{"formula": "WPt6Al6", "sg": "Cm", "case": "neutral Al vacancy (site 1 of 4), 26-atom cell, from the pure elements", "xc": "GGA-PBEsol", "formation energy [eV]": 1.88}
{"formula": "WSeTe", "case": "neutral Se vacancy in a sheet, 36-atom cell, from the pure elements", "xc": "r²SCAN", "formation energy [eV]": 3.31}
{"formula": "Mg₄HfTiO₈", "sg": "P222₁, No. 17", "case": "neutral Vac_O (site 1 of 4), 28-atom simulation cell, with respect to the elemental phases", "xc": "SevenNet-0+D3(BJ) (machine-learned potential)", "formation energy [eV]": 7.37}
{"formula": "MoSSe", "sg": "P6̄m2, No. 187", "case": "neutral S_Mo (next to 6 Se), 24-atom simulation cell, with respect to the elemental phases", "xc": "PBE+D3(BJ)", "formation energy [eV]": 5.01}